Simulation summary

rev-vdW-DF2 + harmonic transition-state theory predicts that N out-diffusion at the Ni/Si-terminated NiSi(111) surface (axes b < a < c, the most weakly bound atom of an adsorbed layer of 10.4 N atoms/nm² (8 per cell), with the others left on the surface, from its most stable site 2.15 to 4.3 Å deep to that up to 2.15 Å deep) (remark: not checked against measurements; a whole plane shifted sideways, so it may depend on the slab's size) has a log10 k (k in s⁻¹) at 200 °C of 4.2, a log10 k (k in s⁻¹) at 300 °C of 5.7 and a log10 k (k in s⁻¹) at 400 °C of 6.8.